Computed values

[r2SCAN+rVV10//rev-vdW-DF2] step Rh(acac)3* → Rh(acac)2* + acac* on the (111) face of rhodium precovered by 5.7 CO adsorbates per nm², 1.57 nm² cell, acac: acetylacetonate (remark: the same calculation in rev-vdW-DF2 missed its lab check on clean surfaces' barriers; the saddle has no imaginary mode on a rigid slab; DFT didn't follow the whole path; the slab's lower magnetic state isn't used): forward activation barrier from the adsorbed reactant = 1.48 eV
[RPBE//rev-vdW-DF2] the reaction Ni(CH2CHCH2)(Cp)* → Ni(CH2CHCH)(Cp)* + H* on Ni/Si-terminated NiSi(111) precovered with 5.2 Cl per nm², 1.16 nm² cell (remark: the layer rearranges into a higher form than its reference, and a lower one may exist; the search may have missed a lower arrangement of the layer; the barrier may be too low, as DFT didn't follow the whole path; the reactant is unbound in this method, so this means little): forward activation barrier from the adsorbed reactant = 1.44 eV
[optB88-vdW//rev-vdW-DF2] bond-breaking step N2H4* → NH2NH* + hydrogen adatom on molybdenum (110) with a preadsorbed PF3 density of 3.6 nm⁻², supercell area of 1.12 nm² (remark: the same calculation in rev-vdW-DF2 missed its lab check on clean surfaces' barriers; the barrier may be too high, as the path starts above the reactants' lowest state): forward activation barrier from the adsorbed reactant = 0.90 eV, ETS − E(separately adsorbed products) = 1.88 eV, ΔETS relative to the clean surface (gas-phase reference for both) = -0.38 eV
[r2SCAN+rVV10//rev-vdW-DF2] conversion of adsorbed (CH3)2NNH2 to adsorbed CH3N(CH2)NH2 plus adsorbed hydrogen on Ru(0001) covered beforehand by 0.6 p-cymene per nm², 1.59 nm² cell, cymene: p-cymene (remark: the same calculation in rev-vdW-DF2 missed its lab check on clean surfaces' barriers): forward activation barrier from the adsorbed reactant = 0.63 eV